First-principles data

a model fitted to full electron-phonon transport (PBEsol, on bands fitted to HSE06's, with spin-orbit coupling) run on CsAu [Pm-3m], carriers: holes finished: peak directionally averaged thermoelectric power factor for holes, predicted by a model fit to full matrix elements = 4.7 μW/(cm K²)
a model fitted to full electron-phonon transport (PBEsol, on bands fitted to HSE06's, with spin-orbit coupling) run on Ra-Au-Bi compound Ra2AuBi [Fm-3m, #225], carriers: holes finished: peak directionally averaged thermoelectric power factor for holes, predicted by a model fit to full matrix elements = 29 μW/(cm K²)
a model fitted to full electron-phonon transport (PBEsol, on bands fitted to HSE06's) run on CsAgAu2S2 (cesium silver gold sulfide) [C2/m, #12] finished: peak directionally averaged thermoelectric power factor for holes, predicted by a model fit to full matrix elements = 4.9 μW/(cm K²)
a model fitted to full electron-phonon transport (PBEsol, on bands fitted to HSE06's, with spin-orbit coupling) run on half-Heusler NaMgP, carriers: holes finished: peak directionally averaged thermoelectric power factor for holes, predicted by a model fit to full matrix elements = 16 μW/(cm K²)
a model fitted to full electron-phonon transport (PBEsol, on bands fitted to HSE06's) run on MgH2 [Pa-3], carriers: holes finished: peak directionally averaged thermoelectric power factor for holes, predicted by a model fit to full matrix elements = 3.3 μW/(cm K²)
a model fitted to full electron-phonon transport (PBEsol, on bands fitted to HSE06's, with spin-orbit coupling) run on CsAuS (cesium gold sulfide) [Cmcm, #63], carriers: holes finished: peak directionally averaged thermoelectric power factor for holes, predicted by a model fit to full matrix elements = 2.9 μW/(cm K²)
a model fitted to full electron-phonon transport (PBEsol, on bands fitted to HSE06's, with spin-orbit coupling) run on LiBe2AlTe4 (lithium beryllium aluminum telluride) [I-4, #82], carriers: holes finished: peak directionally averaged thermoelectric power factor for holes, predicted by a model fit to full matrix elements = 15 μW/(cm K²)
a model fitted to full electron-phonon transport (PBEsol, on bands fitted to HSE06's) run on inverse perovskite LiSrH3 [Pm-3m, #221], carriers: holes finished: peak directionally averaged thermoelectric power factor for holes, predicted by a model fit to full matrix elements = 32 μW/(cm K²)
a model fitted to full electron-phonon transport (PBEsol, on bands fitted to HSE06's, with spin-orbit coupling) run on AuCl (gold chloride) [Cmme, #67], carriers: holes finished: peak directionally averaged thermoelectric power factor for holes, predicted by a model fit to full matrix elements = 19 μW/(cm K²)
a model fitted to full electron-phonon transport (PBEsol, on bands fitted to HSE06's, with spin-orbit coupling) run on BeTe (beryllium telluride) [P63mc, #186] finished: peak directionally averaged thermoelectric power factor for holes, predicted by a model fit to full matrix elements = 20 μW/(cm K²)
a model fitted to full electron-phonon transport (PBEsol, on bands fitted to HSE06's, with spin-orbit coupling) run on LiMg2AlTe4 (lithium magnesium aluminum telluride) [I-4, #82], carriers: holes finished: peak directionally averaged thermoelectric power factor for holes, predicted by a model fit to full matrix elements = 7.2 μW/(cm K²)